When MnCo (P3m1) is calculated with optB88-vdW, the net magnetic moment μ is 0.48 μB/atom.

When Li2C2N2TeSe (P3m1) is calculated with HSE06, the calculated smallest valence-to-conduction band gap at the same k-point is 4.066 eV.

We ran RPA@r²SCAN on NaBrF6 (R-3m) (remark: doubtful: it includes the strain energy of another functional's geometry) and found that its heat of formation is -1.22 eV atom⁻¹.

When W4VGe3 (I4/mcm) (on the lattice of VW4Si3) is calculated with PBEsol, the calculated bandgap energy is 0.00 eV.

We ran PBEsol on YCa3 (Cmmm) and found that its DOS within ~0.2 eV of E_F is 1.763 states/eV per atom and its average v_F is 1.626 10⁵ m/s.

We ran HSE06+D3 on Tl2O2ClBr (Pmm2) and found that its effective mass of electrons is 0.26 mₑ.

We ran PBEsol on Ag4CuIn3 (P3m1) (+0.8% biaxial strain in the (11-20) plane) and found that its DOS within ~0.2 eV of E_F is 0.275 states/eV per atom, its energy relative to the unstrained structure is 0.880 meV/atom and its average of the two in-plane principal stresses (tension taken as positive) is 1.020 GPa.

When V2SiGe (Pmc21) is calculated with PBEsol, the net magnetic moment μ is 0.25 μB/atom.

When Ni3RuY4 (I4/mmm) (I4/mmm order with 50% unlike pairs) is calculated with r²SCAN, the DOS within ~0.4 eV of E_F is 0.593 states/eV per atom and the energy relative to the ordered P4/mmm structure is 8.109 meV/atom.

We ran r²SCAN on Pd2CuGa (P4/mmm) (-1.6% biaxial strain in the (001) plane) and found that its ε_⊥ (normal to the (001) plane) is 2.240 %.

When GaAlAu2O4 (R-3m) is calculated with MACE-MPA-0+D3(BJ) (machine-learned potential), the minimum optical phonon frequency ω_min at the Γ point (imaginary modes negative) is 56.38 1/cm.

We ran MACE-MPA-0 (machine-learned potential) on Sn4SO7 (R3) and found that its modulus of rigidity (Hill average) is 57.56 GPa, its modulus of elasticity (Hill average) is 152.8 GPa, its c11 is 220.0 GPa, its c12 is 105.4 GPa, its c13 is 117.4 GPa and its c33 is 204.4 GPa.

When AuIn5Sb6 (C222) is calculated with HSE06, the calculated bandgap energy is 0.00 eV.

When W2V2TaSi10 (I4/mmm) is calculated with optPBE-vdW (remark: doubtful: it includes the strain energy of another functional's geometry), the heat of formation is -0.24 eV atom⁻¹.

When Fe2MnPt (Fm-3m) is calculated with SevenNet-l3i5 (machine-learned potential), the cell volume per atom is 12.7 Å³ per atom.

When LaAgO3 (Pm-3m) is calculated with PBEsol, the calculated bandgap energy is 0.00 eV.